First-principles data

ScZn₈In₇P₈S₈ in P1 by DFT-HSE06 => calculated E_gap 1.9 eV